| Crystal | Symmetry | Case | Method | Calculated E_g^dir [eV] |
|---|---|---|---|---|
| sodium perrhenate (NaReO4) | I41/a, #88 | (001)-oriented surface, 5.8 Å slab | HSE06@PBE | 5.418 |